DFT results

crystal & symmetry & case & experiment & functional & remark & formation energy from the elements [eV per atom] \\
\hline
BiSbSeTe$_{2}$ & C2/m, no. 12 & - & - & rSCAN & doubtful: it includes the strain energy of another functional's geometry & -0.25 \\
TaNb$_{5}$N$_{6}$ & P-6m2, no. 187 & - & - & PET-OMat-S (machine-learned potential) & - & -1.16 \\
FeSe & P4/nmm & sheet, 1 layer & - & DFT (LDA) & doubtful: it includes the strain energy of another functional's geometry & -0.13 \\
beta-plumbous oxide & - & - & formation enthalpy = -1.13 eV/atom (massicot, 298.15 K) & r²SCAN+D3(BJ) & - & -1.29 \\
Cd$_{3}$HgSe$_{3}$S & Pm, no. 6 & - & - & PET-MAD-S 1.6+D3(BJ) (machine-learned potential) & - & -0.64 \\
In2TeSe & R3m & - & - & PBE+D3(BJ) & - & -0.36 \\
Pt$_{3}$In$_{5}$Ga & I-4m2, no. 119 & - & - & PET-OMat-S (machine-learned potential) & - & -0.49 \\
Na$_{3}$AgIn$_{2}$ & Fd-3m, no. 227 & - & - & AM05 & doubtful: it includes the strain energy of another functional's geometry & -0.12 \\
K$_{2}$AgP & Cmcm, no. 63 & - & - & AM05 & doubtful: it includes the strain energy of another functional's geometry & -0.31 \\
SnSiGe2S4Se4 & Pm & - & - & SevenNet-l3i5 (machine-learned potential) & doubtful: it includes the strain energy of another functional's geometry & -0.22 \\
ordered W$_{0.5}$Mo$_{0.5}$Te$_{2}$ & Pmn2$_{1}$, no. 31 & - & - & PET-OMAD-S (machine-learned potential) & doubtful: it includes the strain energy of another functional's geometry & -0.15 \\
ZnCd3O4 & Pm-3m & - & - & MACE-MPA-0 (machine-learned potential) & - & -1.16 \\
FeNi & P-6m2, no. 187 & - & - & PET-OMat-S (machine-learned potential) & - & 0.00 \\
CrCS & Pmn21 & - & - & DFT-PBEsol & - & 0.19 \\
TiTaSi$_{4}$ & F222, no. 22 & - & - & PET-MAD-S 1.6 (machine-learned potential) & - & -0.51 \\
LaLuO3 & P21/m & - & - & PBE+D4 & doubtful: it includes the strain energy of another functional's geometry & -3.51 \\
Na$_{2}$ReI$_{4}$Br$_{2}$ & - & free-standing 2D crystal & - & DFT-PBE & doubtful: it includes the strain energy of another functional's geometry & -0.74 \\
ordered Ga$_{0.5}$In$_{0.5}$Sb & P3m1, no. 156 & - & - & DFT-PBE & - & -0.11 \\
Mn$_{2}$NiAuSb$_{2}$ & R3m, no. 160 & - & - & DFT-PBE & doubtful: it includes the strain energy of another functional's geometry & 0.01 \\
Ti2Nb2CoRu3 & Fmmm & - & - & WC & doubtful: it includes the strain energy of another functional's geometry & -0.40 \\
potassium tetrathioantimonate & I-43m, no. 217 & - & - & r²SCAN+D3(BJ) & doubtful: it includes the strain energy of another functional's geometry & -1.15 \\
Ti$_{3}$Ta$_{2}$NbC$_{6}$ & C2/m, no. 12 & - & - & DFT-PBEsol & doubtful: it includes the strain energy of another functional's geometry & -0.81 \\
ordered Rb$_{0.5}$K$_{0.5}$Ba$_{3}$ & P-6m2, no. 187 & - & - & r²SCAN+D4 & doubtful: it includes the strain energy of another functional's geometry & 0.13 \\
Li8SrCaB4O12 & P2/m & - & - & revPBE+D3(BJ) & doubtful: it includes the strain energy of another functional's geometry & -2.48 \\
ordered Sn$_{0.5}$Ge$_{0.5}$O$_{2}$ & Pmn2$_{1}$, no. 31 & - & - & SevenNet-0 (machine-learned potential) & - & -1.64 \\
Ga2SeS & R3m & sheet, 1 layer & - & PBEsol+D3(BJ) & doubtful: it includes the strain energy of another functional's geometry & -0.52 \\
disodium peroxide & P-62m, no. 189 & - & formation enthalpy = -511.7 kJ/mol for Na2O2 (298 K) & DFT-PBEsol & - & -1.12 \\
tetragonal platinous sulfide & - & - & formation enthalpy = -83.1 kJ/mol (cooperite (B17), 298 K) & DFT-PBE & - & -0.43 \\
PbSi$_{2}$Ge$_{3}$ & I-4m2, no. 119 & - & - & DFT-PBE & - & 0.17 \\
AlGa$_{3}$P$_{2}$Br$_{2}$ & - & free-standing 2D crystal & - & DFT-PBEsol & - & -0.38 \\
Hf$_{2}$TiVO$_{8}$ & Cm, no. 8 & - & - & MS2 & doubtful: it includes the strain energy of another functional's geometry & -3.06 \\
MgCdZnO$_{3}$ & Cm, no. 8 & - & - & SevenNet-0 (machine-learned potential) & - & -1.70 \\